DFT results

Compound, Space group, Method, Result, observed
Ba6As3N, "R-3, rhombohedral", r2SCAN+rVV10 shifted to the HSE06 gap, n(E ⊥ c) at 589 nm 3.10; real part of the refractive index for E ∥ c at 589 nm 3.08, -
IrNa2KCl6, "R3, rhombohedral", r2SCAN+rVV10 shifted to the HSE06 gap, n(E ⊥ c) at 589 nm 1.79; real part of the refractive index for E ∥ c at 589 nm 1.80, -
Ba2PN3, "Cmcm, orthorhombic", r2SCAN shifted to the HSE06 gap, real part of the refractive index for E ∥ a at 589 nm 2.40; refractive index nb at 589 nm 2.38; real part of the refractive index for E ∥ c at 589 nm 2.39, -
HfIn2F6, "C2/m, monoclinic", r2SCAN+rVV10 shifted to the HSE06 gap, refractive index n for 589 nm light polarised at 49° to the c axis 1.81; refractive index nb at 589 nm 1.82; real part of the refractive index at 589 nm with the electric field 29° off the a axis 2.26, -
IrCdRbCl6, "P312, trigonal", r2SCAN+rVV10 shifted to the HSE06 gap, n(E ⊥ c) at 589 nm 1.84; real part of the refractive index for E ∥ c at 589 nm 1.80, -
Cs5HBr4, I4/mmm, r2SCAN+rVV10 shifted to the HSE06 gap, n(E ⊥ c) at 589 nm 1.66; real part of the refractive index for E ∥ c at 589 nm 1.65, -
K2NiVS4, Fddd, r2SCAN+rVV10 shifted to the HSE06 gap, real part of the refractive index for E ∥ a at 589 nm 2.86; refractive index nb at 589 nm 1.35; real part of the refractive index for E ∥ c at 589 nm 2.75, -
VTaBa2O6, "I4/mmm, tetragonal", r2SCAN+U shifted to the HSE06 gap, n(E ⊥ c) at 589 nm 2.23; real part of the refractive index for E ∥ c at 589 nm 2.20, -
SnGa2BaS6, "C2/c, monoclinic", r2SCAN+rVV10 shifted to the HSE06 gap, real part of the refractive index at 589 nm with the electric field 46° off the a axis 2.69; refractive index nb at 589 nm 2.70; refractive index n for 589 nm light polarised at 28° to the c axis 2.83, -
PuPb2CsO6, "R3, rhombohedral", r2SCAN shifted to the HSE06 gap, n(E ⊥ c) at 589 nm 2.49; real part of the refractive index for E ∥ c at 589 nm 2.29, -
NiRaH6, "R-3m, rhombohedral", r2SCAN shifted to the HSE06 gap, n(E ⊥ c) at 589 nm 2.12; real part of the refractive index for E ∥ c at 589 nm 2.14, -
Mg2SrH6, "P4/mmm, tetragonal", r2SCAN shifted to the HSE06 gap, n(E ⊥ c) at 589 nm 1.88; real part of the refractive index for E ∥ c at 589 nm 1.84, -
C14H13NO4, Pc, r2SCAN+rVV10 shifted to the HSE06 gap, refractive index n for 589 nm light polarised at 8° to the c axis 1.56; refractive index nearly perpendicular to (100) at a wavelength of 589 nm 1.91; refractive index nb at 589 nm 1.98, -
AlFeO3, "R-3, rhombohedral", r2SCAN+U shifted to the HSE06 gap, n(E ⊥ c) at 589 nm 2.11; real part of the refractive index for E ∥ c at 589 nm 2.07, -
Au2KSbS4, "I222, orthorhombic", r2SCAN+rVV10 shifted to the HSE06 gap, real part of the refractive index for E ∥ a at 589 nm 2.92; refractive index nb at 589 nm 2.86; real part of the refractive index for E ∥ c at 589 nm 2.61, -
AsSe2, "C2/m, monoclinic", r2SCAN+rVV10 shifted to the HSE06 gap, real part of the refractive index for E ∥ c at 589 nm 3.45; refractive index at 589 nm normal to the bc plane 4.97; refractive index nb at 589 nm 5.35, -
γ-GeSe, P63mc, r2SCAN+rVV10 shifted to the HSE06 gap, n(E ⊥ c) at 589 nm 4.27; real part of the refractive index for E ∥ c at 589 nm 4.42, GeSe (Pnma): refractive index 4.25 (at 589 nm)
BeCaKF5, "C2/c, monoclinic", r2SCAN shifted to the HSE06 gap, real part of the refractive index at 589 nm with the electric field 11° off the a axis 1.36; refractive index nb at 589 nm 1.38; refractive index n for 589 nm light polarised at 12° to the c axis 1.38, -
BaCl2F8, "I-4, tetragonal", r2SCAN shifted to the HSE06 gap, n(E ⊥ c) at 589 nm 1.80; real part of the refractive index for E ∥ c at 589 nm 1.57, -
CoNb2O6, P42/mnm, r2SCAN+U shifted to the HSE06 gap, n(E ⊥ c) at 589 nm 2.49; real part of the refractive index for E ∥ c at 589 nm 2.55, -
BaRb2O2, "P2_1/c, monoclinic", r2SCAN+rVV10 shifted to the HSE06 gap, refractive index n for 589 nm light polarised at 13° to the c axis 1.84; refractive index nb at 589 nm 1.86; real part of the refractive index at 589 nm with the electric field 16° off the a axis 1.90, -
FeLiGe2O6, "C2/c, monoclinic", r2SCAN+U shifted to the HSE06 gap, real part of the refractive index for E ∥ c at 589 nm 1.90; refractive index nb at 589 nm 1.93; refractive index at 589 nm normal to the bc plane 1.93, -
AgCs4IBr2, "P2/m, monoclinic", r2SCAN+rVV10 shifted to the HSE06 gap, real part of the refractive index for E ∥ a at 589 nm 1.94; refractive index at 589 nm normal to the ab plane 1.96; refractive index nb at 589 nm 2.03, -
TlBiMn2Cl8, P-1, r2SCAN+U+rVV10 shifted to the HSE06 gap, real part of the refractive index at 589 nm with the electric field 31° off the a axis 2.00; refractive index n for 589 nm light polarised at 52° to the c axis 2.03; refractive index n for 589 nm light polarised at 39° to the c axis 2.04, -
Zr2EuLaO7, "Imma, orthorhombic", r2SCAN shifted to the HSE06 gap, real part of the refractive index for E ∥ a at 589 nm 2.04; refractive index nb at 589 nm 2.03; real part of the refractive index for E ∥ c at 589 nm 2.03, -
CsCdHfF7, Cmcm, r2SCAN shifted to the HSE06 gap, real part of the refractive index for E ∥ a at 589 nm 1.53; refractive index nb at 589 nm 1.52; real part of the refractive index for E ∥ c at 589 nm 1.52, -
NiZnTl2F6, "P4/mmm, tetragonal", r2SCAN+U shifted to the HSE06 gap, n(E ⊥ c) at 589 nm 1.86; real part of the refractive index for E ∥ c at 589 nm 1.87, -
C18H10CrO5, P-1, r2SCAN+rVV10 shifted to the HSE06 gap, real part of the refractive index at 589 nm with the electric field 44° off the b axis 1.93; real part of the refractive index at 589 nm with the electric field 36° off the a axis 2.06; refractive index n for 589 nm light polarised at 43° to the c axis 2.24, -
NiTlSO4, "P2_1/m, monoclinic", r2SCAN+U shifted to the HSE06 gap, refractive index nb at 589 nm 1.85; refractive index at 589 nm normal to the ab plane 1.88; real part of the refractive index for E ∥ a at 589 nm 4.12, -
C16H12N6O6, "P2_1/c, monoclinic", r2SCAN+rVV10 shifted to the HSE06 gap, refractive index n for 589 nm light polarised at 26° to the c axis 1.86; refractive index nb at 589 nm 1.97; real part of the refractive index at 589 nm with the electric field 44° off the a axis 2.18, -
Bi(SO4)F, C2/m, r2SCAN shifted to the HSE06 gap + SOC, refractive index nearly perpendicular to (100) at a wavelength of 589 nm 1.81; refractive index n for 589 nm light polarised at 6° to the c axis 1.85; refractive index nb at 589 nm 1.87, -
BaHgCdBr6, P312, r2SCAN+rVV10 shifted to the HSE06 gap, n(E ⊥ c) at 589 nm 2.00; real part of the refractive index for E ∥ c at 589 nm 1.99, -